gaseous SO2H2 (name: dihydridodioxosulfur) was studied in ωB97M-V//ωB97X-D3(BJ) (remark: the ion is at best metastable), where its H 1s weight in the excess-electron MO of the relaxed anion equals 47 %, its S 3p weight in the excess-electron MO of the relaxed anion equals 21 %, its O 2p weight in the excess-electron MO of the relaxed anion equals 10 %, its S 3s weight in the excess-electron MO of the relaxed anion equals 10 %, its share of the attached electron's orbital in the relaxed anion not accounted for by the isolated atoms' occupied shells equals 11 % and its RMS orbital radius of the additional electron in the relaxed negative ion equals 1.9 angstrom. gaseous AlMe3(OH2) (name: aquatrimethylaluminium) was studied in ωB97M-V//ωB97X-D3(BJ) (remark: more diffuse functions might bind the anion more), where its H 1s weight in the excess-electron MO of the relaxed anion equals 21 %, its Al 3p weight in the excess-electron MO of the relaxed anion equals 16 %, its O 2s weight in the excess-electron MO of the relaxed anion equals 7 %, its share of the attached electron's orbital in the relaxed anion not accounted for by the isolated atoms' occupied shells equals 52 % and its RMS orbital radius of the additional electron in the relaxed negative ion equals 3.2 angstrom. Within ωB97M-V//ωB97X-D3(BJ), gaseous PbH4 (name: lead tetrahydride) (remark: the ion is at best metastable) is found to have a H 1s weight in the excess-electron MO of the relaxed anion of 54 %, a Pb 6p weight in the excess-electron MO of the relaxed anion of 19 %, a Pb 6s weight in the excess-electron MO of the relaxed anion of 18 %, a share of the attached electron's orbital in the relaxed anion not accounted for by the isolated atoms' occupied shells of 9 % and an RMS orbital radius of the additional electron in the relaxed negative ion of 2.4 angstrom.